- monoclinic Cd$_{2}$PbO$_{4}$ (C2/m): r2SCAN (remark: without LO-TO splitting) highest phonon wavenumber at q = 0 (without LO–TO splitting) 576 1/cm
- tetragonal Zr$_{2}$Nb$_{2}$Pd (I4/mmm): TASK average DOS within approximately ±0.2 eV of the Fermi level 0.815 states/eV per atom
- orthorhombic Ag$_{2}$SiTe$_{3}$ (Cmc2$_{1}$): PBEsol enthalpy of formation -0.02 eV/atom
- rhombohedral GaAl$_{6}$N$_{4}$As$_{3}$ (R3m): r2SCAN average DOS within approximately ±0.4 eV of the Fermi level 0.103 states/eV per atom
- monoclinic In$_{3}$Al$_{3}$P$_{5}$As (Cm), on the lattice of In3Al3P5Sb: HSE06 (remark: without LO-TO splitting) highest phonon wavenumber at q = 0 (without LO–TO splitting) 418 1/cm
- hexagonal HfNiAs (P6$_{3}$/mmc): HSE12s (remark: without LO-TO splitting) highest phonon wavenumber at q = 0 (without LO–TO splitting) 340 1/cm
- RbYF4 (P4/mmm): G0W0+BSE binding energy of the first direct exciton 1.747 eV, lowest optically allowed excitonic transition energy 8.561 eV, BSE refractive index at 589 nm 1.540
- rhombohedral Sr$_{2}$ZnAl (R3m): PET-OMat-S (machine-learned potential) V/N 35.9 Å³ per atom